First-principles data

crystal; space group; method; result
tetragonal TiNbRhAu; P4mm; DFT-r2SCAN; "width of hyperbolic range 0.00 eV; mean interband ε2 from 800 to 2500 nm 48"
SrAgIn3; I4mm; DFT-r2SCAN; "shear modulus 19.9 GPa; Young's modulus 52.4 GPa; Poisson ratio 0.32; density 6.71 g/cm³; hydrostatic bulk modulus 47.6 GPa; universal anisotropy index 0.48"
hexagonal ZrRhZn; P-62m; DFT-r2SCAN; states at the Fermi level 0.68 per eV per atom
tetragonal BeSiSb2; I-42d; r2SCAN+rVV10; "electron mass (in the ab plane) 0.32 m_e; electron mass (along c) 0.50 m_e"
monoclinic InSbF6; C2/m; r2SCAN shifted to the HSE06 gap; "refractive index at long wavelengths 1.60; electronic permittivity 2.57; refractive index at 589 nm 1.64; birefringence at long wavelengths 0.008; birefringence at 589 nm 0.010; Abbe number 23"
orthorhombic La3Mg4Si4; Immm; DFT-r2SCAN; "states at the Fermi level per eV per atom of its element (La 5d) 1.06; states at the Fermi level per eV per atom of its element (La 4f) 0.072; states at the Fermi level per eV per atom of its element (Si 3p) 0.14"
trigonal La2Pt2SbP; P3m1; DFT-r2SCAN; mean interband ε2 from 800 to 2500 nm 18
tetragonal Sr2ZnAl4Si3; P-4m2; DFT-r2SCAN; formation energy -0.26 eV/atom
monoclinic RbPuTiBr6; Cc; DFT-HSE06; "sizes of the largest moments within atomic spheres (Pu) 4.82 μB; sizes of the largest moments within atomic spheres (Ti) 1.62 μB"
tetragonal NiCl2F2; P4/mbm; r2SCAN+U+rVV10 shifted to the HSE06 gap; "onset of direct absorption at 1 per μm 3.84 eV; calculated onset above band gap 0.86 eV; onset of direct absorption at 10 per μm 4.96 eV; direct absorption at 589 nm 0.00 per μm; efficiency of an ideal solar cell 0.5 μm thick by direct absorption 0.3 %"
triclinic CsCu2SnCl8; P-1; r2SCAN+rVV10; "nearest neighbours (Cu–Cl) 2.22 Å; nearest neighbours (Sn–Cl) 2.37 Å; nearest neighbours (Cs–Cl) 3.43 Å"
monoclinic CaScF5; C2/c; DFT-r2SCAN; volume 15.4 Å³/atom